Calculated properties

According to hybrid DFT (HSE06), Ba2Ta2O7 (Cmcm) has a calculated minimum direct band gap of 4.42 eV and a calculated band-gap energy (incl. SOC) of 4.35 eV.